Crystal & Symmetry & Method & Position of the strongest infrared absorption band [cm⁻¹] & IR intensity of the most intense mode [km/mol] & Total IR intensity [km/mol] & Highest polar longitudinal optical phonon frequency [cm⁻¹] & measured \\
\hline
Aurivillius Bi2NbO5F & Pca2_1 & DFT (r2SCAN) & 127 & 1998 & 13233 & 900 & - \\
ZnGa2Se3S & P1 & DFT (r2SCAN) & 335 & 323 & 1614 & 361 & - \\
palladium(II) sulfate & C2/c & DFT (r2SCAN) & 1025 & 1678 & 4966 & 1154 & - \\
TeSe4 & Cc & r²SCAN+rVV10 and r²SCAN & 123 & 366 & 817 & 281 & - \\
Y4CuO7 & C2/m & r²SCAN and HSE06 & 321 & 1831 & 9642 & 684 & - \\
silicon carbide & P3m1 & DFT (r2SCAN) & 800 & 1668 & 2590 & 979 & SiC (3C, F-43m): zone-centre LO phonon 971 cm⁻¹ (single crystal, 298 K, Raman) \\
Zn2MoO4(SeO3) & P2_1 & DFT (r2SCAN) & 696 & 1174 & 6908 & 962 & - \\
NiCo2F6 & P42/mnm & r²SCAN+U and HSE06 & 422 & 969 & 1976 & 540 & - \\
U3O8(OH)2 & P-1 & DFT (r2SCAN) & 3560 & 2733 & 16053 & 3583 & - \\
CuPS3 & C2/m & DFT (r2SCAN) & 463 & 844 & 1835 & 592 & - \\
Ca2BiVO6 & Cmc21 & DFT (r2SCAN) & 794 & 1276 & 7276 & 876 & - \\
thallium zinc phosphate & P2_1 & DFT (r2SCAN) & 1025 & 808 & 4374 & 1117 & - \\
Nd2Ta2O7Cl2 & C2/m & DFT (r2SCAN) & 219 & 3128 & 16123 & 907 & - \\
Sr7H12Br2 & P-6 & DFT (r2SCAN) & 696 & 9499 & 36652 & 1064 & - \\
La3(BO3)S3 & P-1 & DFT (r2SCAN) & 1274 & 1880 & 7992 & 1312 & - \\
CuCoSnS4 & Imma & DFT (r2SCAN) & 353 & 128 & 940 & 401 & - \\